ωB97M-V//ωB97X-D3(BJ) run on the gas-phase abstraction Ti(CH3CH(CH3)O)4 + OH → Ti(CH3CH(CH2)O)(CH3CH(CH3)O)3 + H2O (remark: this method missed its lab check on transition metals' reaction enthalpies) finished: H(products) − H(reactants) at 298 K = -60.1 kJ/mol, Gibbs free energy change for the reaction at 100 °C and 1 bar = -65.4 kJ/mol, Gibbs free energy change for the reaction at 200 °C and 1 bar = -67.1 kJ/mol, Gibbs free energy change for the reaction at 300 °C and 1 bar = -68.9 kJ/mol, Gibbs free energy change for the reaction at 400 °C and 1 bar = -70.8 kJ/mol
PBE0-D3(BJ)//ωB97X-D3(BJ) run on homogeneous gas reaction in which GaH2(C2H5) and BH3 swap ligands to yield GaH3 and BH2CH2CH3 (remark: not checked against measurements) finished: H(products) − H(reactants) at 298 K = -31.8 kJ/mol
PW6B95-D3(BJ)//ωB97X-D3(BJ) run on RhCl2F + HF → RhClF2 + HCl (gas-phase protonolysis) (remark: the same calculation in ωB97M-V missed its lab check on transition metals' reaction enthalpies) finished: H(products) − H(reactants) at 298 K = 55.1 kJ/mol
PBE0-D3(BJ)//ωB97X-D3(BJ) run on gas-phase oxidative addition Ir(EtCp)(CO) + CH3OH → IrH(CH3O)(EtCp)(CO) (remark: the same calculation in ωB97M-V missed its lab check on transition metals' reaction enthalpies; strong spin-orbit coupling is left out) finished: H(products) − H(reactants) at 298 K = -141.8 kJ/mol
ωB97M-V//ωB97X-D3(BJ) run on homogeneous gas reaction in which ScHCl2 and SiH4 swap ligands to yield ScH2Cl and SiH3Cl (remark: not checked against measurements) finished: H(products) − H(reactants) at 298 K = 136.0 kJ/mol, Gibbs free energy change for the reaction at 100 °C and 1 bar = 131.5 kJ/mol, Gibbs free energy change for the reaction at 200 °C and 1 bar = 130.0 kJ/mol, Gibbs free energy change for the reaction at 300 °C and 1 bar = 128.4 kJ/mol, Gibbs free energy change for the reaction at 400 °C and 1 bar = 126.6 kJ/mol
ωB97M-V//ωB97X-D3(BJ) run on Ta(CH3)3Cl2 + N2H4 → Ta(NH2NH)(CH3)2Cl2 + CH4 (gas-phase protonolysis) (remark: this method missed its lab check on transition metals' reaction enthalpies) finished: H(products) − H(reactants) at 298 K = -156.6 kJ/mol, Gibbs free energy change for the reaction at 100 °C and 1 bar = -144.0 kJ/mol, Gibbs free energy change for the reaction at 200 °C and 1 bar = -141.4 kJ/mol, Gibbs free energy change for the reaction at 300 °C and 1 bar = -138.9 kJ/mol, Gibbs free energy change for the reaction at 400 °C and 1 bar = -136.5 kJ/mol
PBE0-D3(BJ)//ωB97X-D3(BJ) run on gas-phase reaction MoCp2 + SiH3NHSiH3 → MoH(N(SiH3)2)Cp2, second reactant: a molecular model of an imide bridge; surface modeled: silicon nitride (remark: not checked against measurements) finished: H(products) − H(reactants) at 298 K = -104.1 kJ/mol
r2SCAN-D4//ωB97X-D3(BJ) run on Sn(CH3)3F + HF → Sn(CH3)2F2 + CH4 (gas-phase protonolysis) finished: H(products) − H(reactants) at 298 K = -99.5 kJ/mol